Calculated properties

| Crystal | Space group | System | Theory | Result |
|---|---|---|---|---|
| Lu4O | Pm-3m | - | DFT (LDA) | bulk modulus 84 GPa |
| Fe2CoNi3 | P2/m | - | DFT (LDA) | density of states within about 0.2 eV of the Fermi level 0.843 states/eV per atom; spin polarisation near the Fermi level -45.34 %; largest spin moment on one atom 2.466 μB |
| SrLaZn2Sb2 | P-3m1 | - | hybrid DFT (HSE06) | density of states within about 0.2 eV of the Fermi level 0.461 states/eV per atom |
| Ca3BiBrCl2 | P4/mmm, tetragonal | - | GAM | elastic Debye temperature 234.1 K |
| zinc-blende HgSe | F-43m, cubic | -1% axial strain in the [111] direction | DFT (r2SCAN) | energy relative to the unstrained cell 0.481 meV/atom; uniaxial stress, positive in tension -0.532 GPa |
| MoAuZn | P4mm, tetragonal | - | HISS+SOC | calculated band gap 0.00 eV |
| Y2RhCdAl4 | Amm2, orthorhombic | - | DFT (LDA) | density of states within about 0.2 eV of the Fermi level 0.365 states/eV per atom |
| MgAg2SiS4 | I-42m | - | PET-OMat-S+D3(BJ) (machine-learned potential) | lowest optical phonon at the zone centre (negative if imaginary) 45.52 cm⁻¹ |